formula	case	functional	remark	result
a-In–Ga–Zn–O with cation ratio In:Ga:Zn = 3:1:2	O atom (of a hydroxyl; neighbours Zn at 1.99 Å (which has 5 O), In at 2.21 Å (6 O), In at 2.45 Å (6 O); H at 0.967 Å; 0.97 Å from the defect) at interstitial H (charge +1; as a hydroxyl; nearest metals Zn at 2.5 Å, Ga at 2.5 Å, In at 2.6 Å, In at 2.8 Å and In at 2.9 Å)	LAK ΔSCF on r²SCAN geometries	a learned potential made the glass; without the cell's charged background, about 0.2 eV higher per unit of positive charge	ΔEB(O 1s) with respect to the pristine-film O average 1.79 eV
baddeleyite-type HfO2	N_i, charge +1, atom: O with 1 N at 1.47 Å and 3 Hf at 2.13 to 2.36 Å, 1.5 Å from the defect	r²SCAN ΔSCF	such values missed their lab check	O 1s BE shift referenced to the same crystallographic site in the pristine host 2.39 eV; O 1s core-level binding energy shift relative to the average over O sites in the perfect crystal 2.15 eV; initial-state O 1s binding-energy shift with respect to the corresponding site in the pristine crystal 2.41 eV; final-state contribution to the O 1s core-level shift relative to the same site in the perfect crystal -0.02 eV